Formula; Symmetry; Case; Method; Remark; Result
gallium arsenide (GaAs); F-43m; substitutional C on the As site at the As core of a Lomer dislocation, Burgers vector 1/2⟨110⟩, line along ⟨110⟩, glide plane (001), core structure: 5/7 ring, one defect per 16.0 Å of line; dielectric-dependent r²SCAN hybrid on r²SCAN geometries; "the same calculation in r2SCAN missed its lab check in Si; includes the potential of a charged line, which depends on the cell; the crystal between the cell's cores is strongly sheared"; defect–dislocation binding energy for q = -1, positive for attraction 1.50 eV
silicon (Si); Fd-3m; Ga_Si at the extrinsic Frank partial, Burgers vector 1/3⟨111⟩, line along ⟨110⟩, fault plane (111), core structure: 5/7 ring, with every atom fourfold, one defect per 15.4 Å of line; dielectric-dependent r²SCAN hybrid on r²SCAN geometries; the same calculation in r2SCAN missed its lab check; defect–dislocation binding energy for q = -1, positive for attraction 0.50 eV
W; Im-3m; Ti on W's site at the 1/2⟨111⟩ screw dislocation, Burgers vector 1/2⟨111⟩, line along ⟨111⟩, one defect per 8.2 Å of line; r²SCAN on PBEsol geometries; "this method missed its lab check; only the best place tried, as it's hardly bound or is repelled"; binding energy to the dislocation (positive = attractive) 0.03 eV
silicon carbide (SiC); P63mc; N_C at the Si-core 30° Shockley partial in the basal plane, 4H polytype, Burgers vector 1/3⟨1-100⟩, line along ⟨11-20⟩, glide plane (0001), core structure: glide set, with its core atoms paired along the line, one defect per 12.3 Å of line; HSE06 on r²SCAN geometries; the same calculation in r2SCAN missed its lab check in Si; "defect–dislocation binding energy at EF = EV + 0.72 eV, positive for attraction 0.25 eV; defect–dislocation binding energy at EF = EV + 2.96 eV, positive for attraction 0.25 eV"
aluminum nitride (AlN); P63mc; N-site vacancy at the screw-type threading dislocation with Burgers vector c, Burgers vector [0001], line along [0001], lowest core structure found, one defect per 10.0 Å of line; HSE06 on r²SCAN geometries; the same calculation in r2SCAN missed its lab check in Si; "defect–dislocation binding energy at EF = EV + 1.8 eV, positive for attraction 3.58 eV; defect–dislocation binding energy at EF = EV + 3.94 eV, positive for attraction 4.83 eV"
germanium (Ge); Fd-3m; vacant Ge site at the Shockley partial with a 90° angle between line and Burgers vector, Burgers vector 1/6⟨112⟩, line along ⟨110⟩, glide plane (111), core structure: glide set, with the double-period reconstruction, one defect per 16.1 Å of line; HSE06 on r²SCAN geometries; "the same calculation in r2SCAN missed its lab check in Si; an electronic state is unsure"; "defect–dislocation binding energy at EF = EV + 0.04 eV, positive for attraction 1.71 eV; defect–dislocation binding energy at EF = EV + 0.61 eV, positive for attraction 1.44 eV"
gallium nitride (GaN); P63mc; Ga-site Na at a c-type TSD, Burgers vector [0001], line along [0001], lowest core structure found, one defect per 10.4 Å of line; DFT (r2SCAN); this method missed its lab check in Si; "defect–dislocation binding energy at EF = EV + 1.02 eV, positive for attraction 3.46 eV; defect–dislocation binding energy at EF = EV + 2.25 eV, positive for attraction 1.86 eV"
aluminum (Al); Fm-3m; P_Al at the 60° 1/2⟨110⟩ dislocation, Burgers vector 1/2⟨110⟩, line along ⟨110⟩, glide plane (111), one defect per 8.5 Å of line; DFT (PBEsol); the same calculation in r2SCAN missed its lab check; binding energy to the dislocation (positive = attractive) 0.27 eV
ruthenium (Ru); P63/mmc; Cr_Ru at an edge ⟨a⟩ dislocation with a prismatic glide plane, Burgers vector 1/3⟨11-20⟩, line along [0001], glide plane (1-100), one defect per 8.5 Å of line; DFT (PBEsol); the same calculation in r2SCAN missed its lab check in other metals; binding energy to the dislocation (positive = attractive) 0.51 eV
rhodium (Rh); Fm-3m; rhodium interstitial at an edge dislocation with Burgers vector b = 1/2⟨110⟩, Burgers vector 1/2⟨110⟩, line along ⟨112⟩, glide plane (111), one defect per 9.3 Å of line; DFT (PBEsol); "the same calculation in r2SCAN missed its lab check in other metals; may not be converged with the cell's size"; binding energy to the dislocation (positive = attractive) 4.39 eV
molybdenum (Mo); Im-3m; substitutional Os on the Mo site at the 1/2⟨111⟩ screw dislocation, Burgers vector 1/2⟨111⟩, line along ⟨111⟩, one defect per 8.1 Å of line; r²SCAN on PBEsol geometries; this method missed its lab check in other metals; binding energy to the dislocation (positive = attractive) 0.41 eV
InP; F-43m; In on P's site at the P core of the perfect 60° dislocation, Burgers vector 1/2⟨110⟩, line along ⟨110⟩, glide plane (111), core structure: glide set, with a 5/7 ring and a single period, one defect per 16.7 Å of line; DFT (r2SCAN); "this method missed its lab check in Si; includes the potential of a charged line, which depends on the cell"; "E_bind to the dislocation, positive when bound, EF at 63% of Eg from the valence band maximum, q_core = +2 and q_bulk = 0 2.65 eV; defect–dislocation binding energy for q = +2, positive for attraction 3.47 eV; defect–dislocation binding energy for q = +1, positive for attraction 2.78 eV"